Computed values

Task: estimate the SevenNet-l3i5 (machine-learned potential) result for trigonal CdHg3Zn2O6 [#156].
Answer: V/N 16.1 Å^3/atom

Q: What does r²SCAN give for In2AlSb3 [P3m1]?
A: The elastic stiffness coefficient c33 is 92.62 GPa, the elastic stiffness coefficient c44 is 22.81 GPa, the Poisson's ratio (Voigt–Reuss–Hill average) is 0.272, the Vickers hardness H_V from an empirical formula is 3.893 GPa, the v_L (polycrystal) is 3.972 km s⁻¹ and the speed of sound (shear waves, polycrystal) is 2.225 km s⁻¹.

Q: What does PBEsol give for tetragonal TaMoCo6 [#123] (at 5 gigapascals)?
A: The mean density of states in a window of roughly ±0.2 eV centred on E_F is 0.913 states/eV per atom.

Q: What does r²SCAN give for Ge3Sb4 [P63/m]?
A: The computed energy band gap is 0.00 eV.

Q: What does PBE give for HgZn2Sn3P6 [P-4m2] (+1% biaxial strain in the (110) plane)?
A: The cell parameter a is 4.085 Å, the c-axis lattice parameter is 17.59 Å, the calculated density is 4.942 g cm⁻³, the average nearest-neighbor distance is 2.489 Å, the minimum distance from Zn to its nearest neighbors is 2.414 Å and the maximum distance from Zn to its first-shell neighbors is 2.415 Å.

Task: estimate the PBEsol result for orthorhombic TaW3O8 [#47] ((100) in-plane biaxial strain of -0.75%).
Answer: V/N 11.0 Å^3/atom

Q: What does MACE-MPA-0 (machine-learned potential) give for cubic RuGe [#198] (in the unit cell of RuSi)?
A: The Hill shear modulus is 143.5 GPa, the VRH-averaged elastic modulus E is 377.1 GPa, the elastic stiffness coefficient c11 is 497.0 GPa, the elastic stiffness coefficient c12 is 257.6 GPa and the elastic stiffness coefficient c44 is 162.0 GPa.

Q: What does PBE give for cubic Zr4Co4BiSb3 [#215]?
A: The cell parameter a is 6.128 Å, the calculated density is 8.479 g cm⁻³ and the average nearest-neighbor distance is 2.642 Å.

Q: What does RPBE give for monoclinic Cd4SSe3 [#8] ([010] axis strained uniaxially by +3%)?
A: The V/N is 29.8 Å^3/atom.

Q: What does revPBE give for orthorhombic Ba2TiSnO6 [#25] (at 6 gigapascals)?
A: The computed lowest direct bandgap is 2.406 eV.

Q: What does PBEsol give for a sheet of In3GaS4 (remark: doubtful)?
A: The EA is 4.55 eV.

Q: What does PBEsol give for BeGeCTe [I212121] (-1.6% uniaxial strain along [100])?
A: The V/N is 16.5 Å^3/atom.